Simulation summary

Task: estimate the r2SCAN+rVV10 result for NiPt$_3$O$_8$ in P$\bar{3}$m1, #164 (remark: doubtful: it includes the strain energy of another functional's geometry).
Answer: energy of mixing from NiO2 and PtO2 in the P-3m1 structure 21.07 meV/atom